Simulation summary

## D03 V₃Al
PET-OMAD-S (machine-learned potential) results
volume per atom: 13.4 Å3/atom